formula & space group & system & measured & theory & remark & result \\
\hline
YSc2N3 & P-3m1 & - & - & DFT (PBEsol) & - & formation energy -1.98 eV per atom \\
pyrite-type zinc diselenide & #205 & (110) facet, 6.6 Å film & - & PBE0@PBE & - & theoretical band gap 2.40 eV \\
Cd$_5$S$_2$SeTe$_2$ & #160 & - & - & Stillinger-Weber (force field) & without LO-TO splitting & highest zone-center phonon 349 cm⁻¹ \\
Sr2PdO3 & Immm & (001) surface, 6.4 Å film & - & HSE06@PBE & - & ionization energy 4.17 eV \\
GeSiO$_4$ & #20 & Ag$_{\mathrm{Si}}$ center, 1 in 4 & - & RPBE & - & net spin moment of the cell 1 μB; largest spin moment on one atom 0.128 μB \\
Ti$_2$SiGe & #12 & - & - & DFT (PBE) & doubtful: it includes the strain energy of another functional's geometry & formation energy -0.49 eV per atom \\
CuAu-type InGaP$_2$ & - & - & Ga0.5In0.5P (alloy, F-43m): band gap 1.85 eV (direct) & PBE+D3 & - & theoretical band gap 0.78 eV \\
CuAu-ordered AlInAs2 & P-4m2 & neutral Al interstitial, under +2.4% of biaxial strain in the (001) plane (on the ordered crystal's own axes), 32-atom cell, from the pure elements & - & MACE-MPA-0+D3(BJ) (machine-learned potential) & - & formation energy 1.81 eV \\
MgZnIn4O8 & F-43m & - & - & DFT (PBEsol) & - & static dielectric constant 10.2 \\
InAl$_2$As$_2$Sb & #44 & (010) facet, 4.2 Å film & - & DFT (PBEsol) & - & mean distance to the nearest neighbour 2.491 Å; distance between the film's outermost nuclei 3.388 Å; shortest distance between two atoms 2.393 Å \\
TaNb$_2$Ru$_9$ & #164 & - & - & SevenNet-0 (machine-learned potential) & - & volume 14.9 Å³ per atom \\
SrCa$_2$Ga$_3$Ge$_3$H$_3$ & #146 & - & - & revPBE+D3(BJ) & - & hole mass (harmonic mean over directions) 0.259 m_e; energy of mixing from CaGaGeH and SrGaGeH in the P3m1 structure 2.326 meV/atom \\